DFT results

Compound & System & Theory & Remark & Base-10 logarithm of the product desorption rate constant in s⁻¹ at 250 °C \\
\hline
Cl-covered m-HfO2(-111) (terminal: 2.3 nm⁻², bridging: 6.9 nm⁻²) & reaction Ru(dmbd)(CO)3 → Ru(dmbd)(CO)2* + CO (Ru(dmbd)(CO)3 = tricarbonyl(2,3-dimethylbutadiene)ruthenium), 1.31 nm² periodic slab, gas held at 10 Pa & transition-state theory on HSE06-D3(BJ)//r2SCAN+rVV10 & not checked against measurements; includes the strain of a crowded layer & 12.9 \\